Task: estimate the binary-encounter-Bethe (BEB) theory on G0W0 levels//ωB97X-D3(BJ) result for gaseous SnCl4(NH3) (name: amminetetrachlorotin) (remark: not checked against measurements).
Answer: electron energy at the peak of the ionization cross section 68 eV

Task: estimate the binary-encounter-Bethe (BEB) theory on G0W0 levels//ωB97X-D3(BJ) result for gaseous MgCp2 (name: bis(cyclopentadienyl)magnesium) (remark: not checked against measurements).
Answer: electron energy at the peak of the ionization cross section 68 eV

Task: estimate the binary-encounter-Bethe (BEB) theory on G0W0 levels//ωB97X-D3(BJ) result for gaseous SnH2 (name: tin dihydride) (remark: not checked against measurements).
Answer: electron energy at the peak of the ionization cross section 47 eV

Task: estimate the binary-encounter-Bethe (BEB) theory on G0W0 levels//ωB97X-D3(BJ) result for gaseous GeMe3(OPh) (name: trimethyl(phenoxy)germane) (remark: not checked against measurements).
Answer: electron energy at the peak of the ionization cross section 72 eV

Task: estimate the binary-encounter-Bethe (BEB) theory on G0W0 levels//ωB97X-D3(BJ) result for gaseous AsO2Br (name: bromodioxoarsenic) (remark: not checked against measurements).
Answer: electron energy at the peak of the ionization cross section 79 eV

Q: What does binary-encounter-Bethe (BEB) theory on G0W0 levels//ωB97X-D3(BJ) give for gaseous CI3 (name: triiodomethyl radical) (remark: not checked against measurements)?
A: The electron energy at the peak of the ionization cross section is 54 eV.

Q: What does binary-encounter-Bethe (BEB) theory on G0W0 levels//ωB97X-D3(BJ) give for gaseous PMe2(OSiMe3) (name: dimethyl(trimethylsiloxy)phosphine) (remark: not checked against measurements)?
A: The electron energy at the peak of the ionization cross section is 70 eV.

Task: estimate the binary-encounter-Bethe (BEB) theory on Hartree-Fock orbitals with an ωB97M-V threshold result for gaseous BCl2(hfac) (name: dichloro(hexafluoroacetylacetonato)borane) (remark: not checked against measurements).
Answer: electron energy at the peak of the ionization cross section 100 eV

Task: estimate the binary-encounter-Bethe (BEB) theory on G0W0 levels//ωB97X-D3(BJ) result for gaseous BH(NEt2) (name: (diethylamido)hydridoboron) (remark: not checked against measurements).
Answer: electron energy at the peak of the ionization cross section 72 eV

Q: What does binary-encounter-Bethe (BEB) theory on G0W0 levels//ωB97X-D3(BJ) give for gaseous BBr3(CO) (name: tribromo(carbonyl)boron) (remark: not checked against measurements)?
A: The electron energy at the peak of the ionization cross section is 65 eV.

Task: estimate the binary-encounter-Bethe (BEB) theory on G0W0 levels//ωB97X-D3(BJ) result for gaseous PGMEA (name: 1-methoxy-2-propyl acetate) (remark: not checked against measurements).
Answer: electron energy at the peak of the ionization cross section 82 eV

Q: What does binary-encounter-Bethe (BEB) theory on G0W0 levels//ωB97X-D3(BJ) give for gaseous SiH(NHtBu) (name: (tert-butylamido)hydridosilicon) (remark: not checked against measurements)?
A: The electron energy at the peak of the ionization cross section is 68 eV.